Simulation summary

Cl5 N2 Sr4 (Immm, No. 71) by vdW-DF3-opt2 -> formation energy per atom -2.10 eV atom⁻¹